r²SCAN run on Au2 Sc1 Y2 in P4/mbm finished: lattice constant a = 8.000 Å, lattice constant c = 3.754 Å, density = 8.525 g/cm³, mean distance to the nearest neighbour = 2.971 Å, shortest distance between two atoms = 2.937 Å
r²SCAN run on HfNi2Si2 in I4/mmm, Zn substituting for Si, 1 in 10 finished: lattice constant a = 3.731 Å, lattice constant c = 9.649 Å, mean distance from the doped site to its 5 nearest neighbours = 2.331 Å, change in volume per atom = 0.669 %
r²SCAN run on ordered Sn0.2Si0.8 in Imm2, Sb at the Sn position (SbSn), 1-in-10 replacement finished: lattice constant a = 4.005 Å, lattice constant b = 20.11 Å, lattice constant c = 5.627 Å, mean distance from the doped site to its 4 nearest neighbours = 2.599 Å, change in volume per atom = -0.224 %
r²SCAN run on Al12 Co7 in P-1, Ge at the Al position (GeAl) (site 4 of 6), 1-in-24 replacement finished: lattice constant a = 4.664 Å, lattice constant b = 6.292 Å, lattice constant c = 8.636 Å, mean distance from the doped site to its 5 nearest neighbours = 2.412 Å, change in volume per atom = 0.003 %
r²SCAN run on ZrGeSiN4 in I212121 finished: lattice constant a = 6.027 Å, lattice constant b = 7.076 Å, lattice constant c = 7.343 Å
r²SCAN+rVV10 run on Mn1 Ni1 S4 in C2/m finished: lattice constant a = 12.03 Å, lattice constant b = 3.350 Å, lattice constant c = 5.796 Å, density = 3.915 g/cm³, mean distance to the nearest neighbour = 2.279 Å, β of the conventional cell = 118.6 °
r²SCAN run on AgZnInS3 in P1 finished: lattice constant a = 3.958 Å, lattice constant b = 5.750 Å, lattice constant c = 6.945 Å, density = 4.670 g/cm³, mean distance to the nearest neighbour = 2.381 Å, mean distance from In to its 4 nearest neighbours = 2.479 Å
r²SCAN run on Co1 Ga1 Nb1 Rh1 in I-4m2, Sn at the Ga position (SnGa), Sn doping level: 20% finished: lattice constant a = 3.956 Å, lattice constant c = 7.206 Å, mean distance from the doped site to its 12 nearest neighbours = 2.769 Å, change in volume per atom = 2.252 %
PBEsol run on Cs3 P1 Se7 Sn1 in P-1 finished: lattice constant a = 7.421 Å, lattice constant b = 9.865 Å, lattice constant c = 12.19 Å
r²SCAN run on Ag1 Au1 in P-3m1 finished: lattice constant a = 2.879 Å, lattice constant c = 9.688 Å
r²SCAN run on Sc2GaAlN4 in Cm, Zn substituting for Al, 1 in 4 finished: lattice constant a = 11.18 Å, lattice constant b = 3.398 Å, lattice constant c = 6.103 Å, mean distance from the doped site to its 4 nearest neighbours = 2.084 Å, change in volume per atom = 0.215 %
r²SCAN run on stannite-type Cu2ZnGeTe4, Mg at the Cu position (MgCu), 1-in-8 replacement finished: lattice constant a = 6.088 Å, lattice constant c = 12.05 Å, mean distance from the doped site to its 4 nearest neighbours = 2.758 Å, change in volume per atom = 2.604 %
r²SCAN run on β-ZrSi in Cmcm, Co at the Si position (CoSi), 1-in-12 replacement finished: lattice constant a = 3.793 Å, lattice constant b = 9.937 Å, lattice constant c = 3.743 Å, mean distance from the doped site to its 9 nearest neighbours = 2.658 Å, change in volume per atom = 0.086 %
r²SCAN run on Al3 N7 Sc4 in Cm finished: lattice constant a = 10.13 Å, lattice constant b = 3.056 Å, lattice constant c = 9.202 Å
r²SCAN run on Ba2 O5 W1 in Pnma, Au at the W position (AuW), 1-in-4 replacement finished: lattice constant a = 7.432 Å, lattice constant b = 5.723 Å, lattice constant c = 11.54 Å, mean distance from the doped site to its 6 nearest neighbours = 1.997 Å, change in volume per atom = -0.021 %
PBEsol run on Mn3 Ni8 Sc1 in P3m1, Cu at the Mn position (CuMn) (next to 3 Mn, 12 Ni and 1 Sc), 1-in-9 replacement finished: lattice constant a = 4.669 Å, lattice constant c = 7.594 Å, mean distance from the doped site to its 16 nearest neighbours = 2.740 Å, change in volume per atom = -0.338 %
HSE06 run on SrZnBiH in P3m1 finished: lattice constant a = 4.540 Å, lattice constant c = 5.081 Å, density = 6.645 g/cm³, mean distance to the nearest neighbour = 2.197 Å, shortest distance between two atoms = 1.708 Å
r²SCAN run on C2 In1 Sb1 V4 in P-6m2, W at the vanadium position (W_V) (site 2 of 2), 1-in-16 replacement finished: lattice constant a = 3.119 Å, lattice constant c = 12.86 Å, mean distance from the doped site to its 3 nearest neighbours = 2.098 Å, change in volume per atom = 0.462 %
HSE06 run on Al4 As8 Ga1 In3 in Pm, B at the Al position (BAl) (site 2 of 4), B doping level: 25% finished: lattice constant a = 8.108 Å, lattice constant b = 4.035 Å, lattice constant c = 12.16 Å, mean distance from the doped site to its 4 nearest neighbours = 2.220 Å, change in volume per atom = -5.625 %
PBEsol run on HfCoAl2, (001) film, about 13 Å thick (on the ordered crystal's own axes) finished: lattice constant a = 3.944 Å, lattice constant b = 9.281 Å, mean distance to the nearest neighbour = 2.457 Å, height between the outermost atoms = 12.39 Å
r²SCAN run on Nb1 Te3, atomically thin sheet finished: lattice constant a = 3.673 Å, lattice constant b = 8.672 Å, height between the outermost atoms = 4.470 Å
HSE06 run on Cd1 Li1 Rb1 S2 in C2/m finished: lattice constant a = 13.33 Å, lattice constant b = 4.245 Å, lattice constant c = 9.355 Å, density = 3.417 g/cm³, mean distance to the nearest neighbour = 2.659 Å, β of the conventional cell = 98.93 °
PBEsol run on Pd3 Ti2 in C2/m, Mg at the Pd position (MgPd) (next to 7 Pd and 5 Ti), 1-in-18 replacement finished: lattice constant a = 4.713 Å, lattice constant b = 14.14 Å, lattice constant c = 4.552 Å, mean distance from the doped site to its 12 nearest neighbours = 2.801 Å, change in volume per atom = 0.651 %
r²SCAN run on Pt8Au in Immm finished: lattice constant a = 2.791 Å, lattice constant b = 8.438 Å, lattice constant c = 11.88 Å, density = 20.86 g/cm³, mean distance to the nearest neighbour = 2.782 Å, mean distance from Pt to its 12 nearest neighbours = 2.800 Å